Computed values

C11H12BrClN2O2 (P-1); r2SCAN+rVV10; carbon 2p occupation number per atom 2.7; centre of gravity of the occupied C 2p states with respect to the top of the valence band -4.88 eV; hydrogen 1s occupation number per atom 0.6; centre of gravity of the occupied H 1s states with respect to the top of the valence band -6.25 eV; oxygen 2p occupation number per atom 4.8; centre of gravity of the occupied O 2p states with respect to the top of the valence band -3.65 eV
rhombohedral SnMnLa₂O₆ (R3̄); r2SCAN+U; Mn spin moment magnitude (with SOC) 4.21 μB
monoclinic Cu₂Pd₃Zr₂ (C2/m); r²SCAN; V_zz at the Zr nucleus 2.51 ×10²¹ V/m²; asymmetry parameter η of the Zr EFG tensor 0.61; magnitude of the Zr quadrupole coupling constant 10.7 MHz; highest NQR transition frequency for Zr 3.02 MHz; V_zz at the Cu nucleus 1.44 ×10²¹ V/m²; asymmetry parameter η of the Cu EFG tensor 0.97
TaNbCTe2 (P3m1); r2SCAN+rVV10; E_form -0.59 eV atom⁻¹